Simulation summary

formula & case & method & remark & isotropic ⁶⁹Ga hyperfine coupling a [MHz] & axial ⁶⁹Ga hyperfine coupling b (A∥ = a + 2b) [MHz] \\
\hline
GaN & S(N)–Mn(Ga) pair, charge 0, spin 5/2, about Cs symmetry, nucleus: Ga with 4 N at 1.91 to 1.96 Å, 3.22 Å from the atom with the most spin, mean of 2 alike & PBEsol on HSE06 geometries & the isotropic part lacks core polarization & 14.2 & 0.81 \\